At the HISS level, a silicon-on-arsenic substitution (Si<sub>As</sub>) (site 1 of 4) in triclinic Hf<sub>3</sub>Ni<sub>4</sub>As<sub>4</sub> (space group P1) (site fraction 1/12) shows a density of states N(E) averaged over approximately E<sub>F</sub> ± 0.4 eV of 0.156 states/eV per atom.
According to r2SCAN, cubic TiBi (space group P2<sub>1</sub>3) has a volume per atom of 21.5 Å^3/atom.
According to r2SCAN, a rhombohedral Pd<sub>7</sub>Ag<sub>6</sub>(10-11) slab (space group R-3m) (13.3 Å slab) has a γ<sub>surf</sub> of 1.22 J/m^2.
At the r2SCAN level, a lithium-on-palladium substitution (Li<sub>Pd</sub>) (site 2 of 3) in orthorhombic Y<sub>2</sub>Pd<sub>4</sub>CuGa<sub>3</sub> (space group C222) (site fraction 1/12) shows a density of states N(E) averaged over approximately E<sub>F</sub> ± 0.4 eV of 0.506 states/eV per atom.
At the r2SCAN level, a neutral Rh-on-Sc antisite in ScRhNiZn (space group F-43m) (32-atom cell) shows a density of states N(E) averaged over approximately E<sub>F</sub> ± 0.4 eV of 0.484 states/eV per atom.
At the AM05 level, a trigonal Ni<sub>2</sub>AuCuSn<sub>4</sub>(10-10) slab (space group P-3m1) (10.5 Å slab) shows a density of states N(E) averaged over approximately E<sub>F</sub> ± 0.2 eV of 0.559 states/eV per atom.
At the HSE06 level, the neutral O self-interstitial (Oᵢ) in Ba₂CuTeO₆ (space group I4/mmm, #139) (30-atom supercell, elemental reference states) (remark: doubtful: it includes the strain energy of another functional's geometry) shows an energy of formation of 1.97 eV.
At the HSE06 level, rhombohedral IrCo<sub>2</sub>NiGa<sub>4</sub> (space group R-3m) shows a calculated electronic band gap of 0.00 eV.
According to r²SCAN+D3(BJ), a neutral Li interstitial in LaGaOSe2 (space group Pca21) (40-atom cell) has a calculated largest gap near E<sub>F</sub> of 1.329 eV and a calculated E<sub>LUMO</sub> − E<sub>HOMO</sub> of 0.000 eV.
According to HSE06+D3(BJ), neutral tellurium on the sulfur site (Te<sub>S</sub>) (site 3 of 3) in trigonal In<sub>2</sub>Ga<sub>2</sub>S<sub>3</sub>Te (space group P3m1) (periodic cell with 32 atoms) has a calculated largest gap near E<sub>F</sub> of 1.317 eV and a calculated E<sub>LUMO</sub> − E<sub>HOMO</sub> of 1.317 eV.
According to HSE06, a (010) slab of orthorhombic Sr<sub>2</sub>CeO<sub>4</sub> (distrontium cerate) (space group Pbam) (10.3 Å slab) has an ionization potential of 5.08 eV.
At the r2SCAN level, a neutral N interstitial in InGa6AlN8 (space group P3m1) (48-atom cell, from the pure elements) shows an energy of formation of 4.18 eV.
At the r2SCAN level, tetragonal Na<sub>5</sub>CuO<sub>2</sub>Te (space group P4/mmm) shows a lattice parameter a of 4.698 Å and a unit cell dimension c of 8.322 Å.
According to HSEsol, neutral hydrogen at an interstitial site (H<sub>i</sub>) in tetragonal La<sub>2</sub>Rh<sub>3</sub>AuGa<sub>4</sub> (space group P-4m2) (periodic cell with 30 atoms) has a density of states N(E) averaged over approximately E<sub>F</sub> ± 0.4 eV of 0.552 states/eV per atom.
At the r2SCAN level, a trigonal ZrNiAuAl(11-20) slab (space group P-3m1) (10.6 Å slab) shows an average nearest-neighbor distance ⟨d<sub>NN</sub>⟩ of 2.529 Å, a slab thickness d between the centres of the outermost atoms of 8.874 Å and a shortest interatomic distance of 2.396 Å.
According to r2SCAN, AlGaIn₄P₃Sb₃ (space group Pmm2) has an E<sub>form</sub> of -0.31 eV/atom.